Simulation summary

r2SCAN molecular dynamics gives the recoil ejection of HfF4 from the surface of (001)-oriented fluorinated monoclinic HfO2 with 7.6 bridging F per nm², then modified by 0.9 exchanges per nm² of O for 2 F (kick along the outward normal to the group HfF4 as a whole with ligands that it shared with its neighbours, which has 3 Hf-O and 3 F-Hf bonds to the surface and whose Hf lies 1.70 Å below the highest atom, 1.06 nm² cell at 0 K, one trajectory after a recoil of 12.74 eV) (remark: may be off, as the trajectory didn't conserve energy well) a force pulling the HfF4 fragment back toward the surface at 16.79 fs of 6.11 eV/Å, a force pulling the HfF4 fragment back toward the surface at 37.59 fs of 5.06 eV/Å, a force pulling the HfF4 fragment back toward the surface at 58.58 fs of 4.16 eV/Å, a force pulling the HfF4 fragment back toward the surface at 85.58 fs of 3.00 eV/Å, a force pulling the HfF4 fragment back toward the surface at 117.35 fs of 1.15 eV/Å and a force pulling the HfF4 fragment back toward the surface at 154.68 fs of 0.77 eV/Å.